Simulation summary

formula & functional & result \\
\hline
zinc-blende BeTe(100) on top of cubic C(100) & r²SCAN+rVV10 & minimum distance across the interface d$_{min}$ 1.77 Å \\
orthorhombic HfSi$_{2}$(021) on top of hexagonal CaAgP(10$\bar{1}$0) & r²SCAN+rVV10 & minimum distance across the interface d$_{min}$ 2.29 Å; interface dipole (ID) 1.44 eV \\
tetragonal Sn(110) on top of orthorhombic As$_{2}$O$_{5}$(101) & r²SCAN+rVV10 & minimum distance across the interface d$_{min}$ 2.02 Å; interface dipole (ID) -1.44 eV \\
L10 MnPt(110) on top of α-Li$_{3}$N(10$\bar{1}$0) & r²SCAN+rVV10 & minimum distance across the interface d$_{min}$ 2.14 Å; interface dipole (ID) 2.98 eV \\
tetragonal Pt$_{3}$Ge(112) on top of tetragonal Ga$_{2}$AsP(100) [zincblende (110)] & r²SCAN+rVV10 & minimum distance across the interface d$_{min}$ 2.27 Å; interface dipole (ID) 0.0534 eV \\
hexagonal Tb(10$\bar{1}$1) on top of hexagonal CdSe(10$\bar{1}$0) & r²SCAN+rVV10 & minimum distance across the interface d$_{min}$ 2.76 Å; interface dipole (ID) -1.46 eV \\
trigonal Ag$_{2}$F(10$\bar{1}$0) on top of rhombohedral CuGaO$_{2}$(01$\bar{1}$2) & r²SCAN+rVV10 & minimum distance across the interface d$_{min}$ 1.94 Å; interface dipole (ID) 0.0268 eV \\
P-42m AgIn5Se8(001) on Fd-3m Si(100) & r²SCAN+rVV10 & minimum distance across the interface d$_{min}$ 2.25 Å; interface dipole (ID) 0.542 eV \\
rhombohedral AgScO$_{2}$(01$\bar{1}$2) on top of cubic BP(100) & r²SCAN+rVV10 & minimum distance across the interface d$_{min}$ 1.38 Å; interface dipole (ID) -1.60 eV \\
CsCl-type PrHg(111) on top of rhombohedral Cs$_{2}$O(0001) & r²SCAN+rVV10 & minimum distance across the interface d$_{min}$ 3.53 Å; interface dipole (ID) 1.92 eV \\
cubic TiN(100) on top of orthorhombic YF$_{3}$(010) & r²SCAN+rVV10 & minimum distance across the interface d$_{min}$ 2.31 Å; interface dipole (ID) 0.0713 eV \\
cubic ZrN(100) on top of ferroelectric orthorhombic HfO$_{2}$(100) & r²SCAN+rVV10 & minimum distance across the interface d$_{min}$ 2.12 Å; interface dipole (ID) -1.81 eV \\
cubic RuAl(100) on top of monoclinic ZnSiO$_{3}$(010) & r²SCAN+rVV10 & minimum distance across the interface d$_{min}$ 2.00 Å; interface dipole (ID) -0.669 eV \\
Fm-3m Al(110) on Fm-3m Na2Se(110), fit 3 & r²SCAN+rVV10 & minimum distance across the interface d$_{min}$ 2.56 Å; interface dipole (ID) 1.52 eV \\
Cmcm HfGe2(021) on C2/c MgGeO3(110) & r²SCAN+rVV10 & minimum distance across the interface d$_{min}$ 2.16 Å; interface dipole (ID) 0.744 eV \\
orthorhombic BaPd(010) on top of orthorhombic Si$_{2}$CN$_{4}$(100) & r²SCAN+rVV10 & minimum distance across the interface d$_{min}$ 2.42 Å; interface dipole (ID) -2.79 eV \\
antifluorite Ir$_{2}$P(111) on top of hexagonal ZnO(0001)A & r²SCAN+rVV10 & minimum distance across the interface d$_{min}$ 2.13 Å; interface dipole (ID) -0.723 eV \\
monoclinic TaSb$_{2}$(001) on top of orthorhombic AlInN$_{2}$(100) [wurtzite (11-20)], fit 2 & r²SCAN+rVV10 & minimum distance across the interface d$_{min}$ 1.88 Å; interface dipole (ID) 0.269 eV \\
body-centered tetragonal In(001) on top of orthorhombic InGaN$_{2}$(010) [wurtzite (10-10)] & r²SCAN+rVV10 & minimum distance across the interface d$_{min}$ 2.20 Å; interface dipole (ID) -0.287 eV \\
bcc V(100) on top of tetragonal AgLaOS(001), fit 2 & r²SCAN+rVV10 & minimum distance across the interface d$_{min}$ 2.66 Å; interface dipole (ID) 1.03 eV \\
I41/a SrAu2O4(110) on I-42d SiO2(101) & r²SCAN+rVV10 & minimum distance across the interface d$_{min}$ 1.60 Å \\
Im-3m Nb(100) on Cmce KO(010), fit 4 & r²SCAN+rVV10 & minimum distance across the interface d$_{min}$ 1.86 Å; interface dipole (ID) 2.33 eV \\
Pnma HfSi(001) on P42/mnm ZnF2(100) & r²SCAN+rVV10 & minimum distance across the interface d$_{min}$ 1.98 Å; interface dipole (ID) -1.35 eV \\
P63/mmc Zr(10-10) on Fm-3m SrO(100) & r²SCAN+rVV10 & minimum distance across the interface d$_{min}$ 2.14 Å; interface dipole (ID) 3.19 eV \\
L10 MnPt(110) on top of pyrochlore La$_{2}$Zr$_{2}$O$_{7}$(110) & r²SCAN+rVV10 & minimum distance across the interface d$_{min}$ 1.95 Å; interface dipole (ID) 1.67 eV \\
hexagonal TiSe(10$\bar{1}$0) on top of monoclinic YTaO$_{4}$(11$\bar{1}$) & r²SCAN+rVV10 & minimum distance across the interface d$_{min}$ 2.02 Å; interface dipole (ID) 0.450 eV \\
fcc Cu(100) on top of rhombohedral NiS(10$\bar{1}$1), fit 3 & r²SCAN+rVV10 & minimum distance across the interface d$_{min}$ 2.11 Å \\
cubic ScAs(100) on top of tetragonal Zn$_{3}$P$_{2}$(001) & r²SCAN+rVV10 & minimum distance across the interface d$_{min}$ 2.44 Å; interface dipole (ID) 1.11 eV \\
cubic CsAu(100) on top of cubic InP(100), fit 2 & r²SCAN+rVV10 & minimum distance across the interface d$_{min}$ 2.47 Å; interface dipole (ID) -1.45 eV \\
B2 YAg(110) on top of cubic La$_{2}$O$_{3}$(110) & r²SCAN+rVV10 & minimum distance across the interface d$_{min}$ 2.14 Å; interface dipole (ID) 2.70 eV \\
tetragonal TaAs(101) on top of tetragonal BaTe$_{2}$(101), fit 4 & r²SCAN+rVV10 & minimum distance across the interface d$_{min}$ 2.74 Å; interface dipole (ID) 0.430 eV \\
Pm-3m PrCd(100) on I4/mcm KN3(001) & r²SCAN+rVV10 & minimum distance across the interface d$_{min}$ 2.29 Å; interface dipole (ID) -0.587 eV \\